Calculated properties

At the DFT-r2SCAN level, ordered Si0.375Ge0.625 in Pmm2 shows a formation energy of 0.01 eV per atom. At the DFT-r2SCAN level, Ge2HfO8Si in P2/m shows a formation energy of -2.47 eV per atom. According to SOGGA, BaCa2Zn2 in Cmmm has a formation energy of -0.12 eV per atom. According to DFT (LDA), Ga3ScO6 in R-3 (remark: doubtful: it includes the strain energy of another functional's geometry) has a formation energy of -2.45 eV per atom. According to DFT-HSE06, Si8TaW3 in P4/mmm (remark: doubtful: it includes the strain energy of another functional's geometry) has a formation energy of -0.38 eV per atom. According to DFT-PBEsol, Hg3MoN4 in Pmn21 has a formation energy of 0.50 eV per atom. At the DFT-PBEsol level, CuSn2 in Fm-3m shows a formation energy of -0.01 eV per atom. According to DFT-HSE06, Ge13Sn in I-4m2 (remark: doubtful: it includes the strain energy of another functional's geometry) has a formation energy of 0.02 eV per atom.